Q: What does HSE06@PBE give for the (100) surface of HfO2 (Pca21) (7.8 Å film) (remark: doubtful: a label or description may not fit the structure that was computed)?
A: The electron affinity (EA) is 2.5 eV.
In the lab, HfO2 (phase not stated) shows an electron affinity of 2.5 eV.

Q: What does PBE+D3(BJ) give for a freestanding sheet of In3Te4 (R-3m) (number of layers: 2)?
A: The mean nearest-neighbor separation is 2.942 angstrom and the geometric thickness (center to center of the outermost atoms) is 23.82 angstrom.

Task: estimate the r2SCAN meta-GGA result for a neutral Pd vacancy in orthorhombic PdSe2 (24-atom simulation cell).
Answer: density of states N(E) averaged over approximately E_F ± 0.4 eV 0.575 states/eV per atom

Q: What does DFT (PBEsol) give for a (100) film of TiO2 (about 12 Å thick, with Se for the outermost O)?
A: The computed min. direct gap is 1.452 eV.

Q: What does RPBE give for N substituting for C in SiC (Imm2) (under +2.25% of biaxial strain in the (110) plane, 6.25% N) (remark: doubtful)?
A: The total spin moment per cell is 0.085 μ_B and the maximum site-projected spin moment is 0.005 μ_B.

Task: estimate the HSE06@PBE result for a neutral Sb vacancy in O3PbS3Sb2 (Cm) (27-atom simulation cell).
Answer: computed energy gap between occupied and unoccupied states 1.107 eV, total spin moment per cell 1 μ_B and maximum site-projected spin moment 0.240 μ_B

Q: What does DFT (PBEsol) give for ordered Sn0.5Si0.5O2 (C222_1)?
A: The conduction-band effective mass is 0.54 m_e.

Task: estimate the DFT (PBEsol) result for In substituting for Si (site 3 of 8) in SnGeSi4 (Cm) (1 in 24).
Answer: substitution energy E_sub 0.9 eV